We ran r²SCAN on the (110) surface of monoclinic Pt2Fe2V (#12) (9.5 Å thick) (remark: doubtful: it includes the strain energy of another functional's geometry) and found that its γ_surf is 2.5 J m-2.
When the (100) surface of tetragonal PdTa (#129) (6.6 Å thick) is calculated with CHGNet 0.3.0 (machine-learned potential), the γ_surf is 1.8 J m-2.
We ran HISS on the (110) surface of Mo3Cr (P4/mmm) (6.5 Å film) (remark: doubtful: it includes the strain energy of another functional's geometry) and found that its γ_surf is 3.6 J m-2.
We ran optB88-vdW on the (101) surface of La9Ga4 (I4/m) (9.3 Å film) (remark: doubtful: it includes the strain energy of another functional's geometry) and found that its γ_surf is 0.9 J m-2.
We ran PBEsol on the (100) surface of tetragonal GaNbZr (#129) (7.6 Å thick) and found that its γ_surf is 2.3 J m-2.
When the (100) surface of tetragonal Ir8Mo (#139) (16.3 Å thick) is calculated with PET-MAD-S 1.6 (machine-learned potential), the γ_surf is 3.1 J m-2.
We ran HSE06 on the (10-11) surface of RaCd2Sb2 (P-3m1) (11.1 Å film) and found that its γ_surf is 0.3 J m-2.
When the (101) surface of tetragonal Zn3LaCa2 (#123) (10.3 Å thick) is calculated with WC (remark: doubtful: it includes the strain energy of another functional's geometry), the γ_surf is 1.2 J m-2.
When the (110) surface of tetragonal Rh5ScMg4 (#123) (4.4 Å thick) is calculated with LDA (remark: doubtful: it includes the strain energy of another functional's geometry), the γ_surf is 1.9 J m-2.
We ran MACE-MPA-0 (machine-learned potential) on the (001) surface of scheelite gadolinium vanadate (8.5 Å thick) and found that its γ_surf is 0.7 J m-2.
When the (11-20) surface of rhombohedral CoAuIn2Sb2 (#166) (4.4 Å thick) is calculated with PET-OMat-S (machine-learned potential), the γ_surf is 0.5 J m-2.
We ran PBEsol on the (11-20) surface of trigonal ordered NbW0.5Mo0.5C2 (#156) (7.4 Å thick) and found that its γ_surf is 3.3 J m-2.